First-principles data

Formula & Space group & Case & Functional & Result & expt. \\
\hline
YGe & I41/amd & - & DFT-LDA & computed VBM–CBM gap 0.0 eV & YGe (Cmcm): band gap = 0 eV (metallic, no gap) \\
CdBr2 & R-3m & sheet, 1 layer & rVV10 & average electron effective mass 0.36 m_e & - \\
Nb2Ta2As7P & P1 & - & PET-OMat-S (machine-learned potential) & Hill shear modulus 78.19 GPa; Young's modulus (Voigt–Reuss–Hill average) 192.4 GPa; highest Γ-point phonon frequency of the simulation cell 304.3 cm^-1; energy of mixing ΔE_mix (reference states: TaNbAs4 and TaNbP4, both in space group Cm) 10.17 meV per atom; Hill-averaged Poisson ratio 0.230; longitudinal acoustic velocity (polycrystalline average) 5.148 km s⁻¹ & - \\
chalcostibite copper antimony disulfide & - & Sb-site Au, substitution level 1/8 & PET-OMAD-S (machine-learned potential) & energy of substitution 1.3 eV & - \\
AlPtHfLi & F-43m & neutral Pt vacancy defect, 32-atom host supercell & B3PW91 & computed largest spacing between adjacent energy levels near the Fermi level 1.478 eV; computed energy of the lowest unoccupied state relative to the highest occupied state 1.478 eV & - \\
(101) Ni2ZrGe3 surface & I4/mmm & t_film = 7.7 Å & HSE06 hybrid DFT & N(E) within ~0.2 eV of EF 0.451 states/eV per atom & - \\
RuRh3 & P63/mmc & - & r2SCAN meta-GGA & volume per atom 14 Å³ per atom & - \\
In3Zn2 & P63/mmc & - & r2SCAN+SOC & N(E) within ~0.4 eV of EF 0.350 states/eV per atom & - \\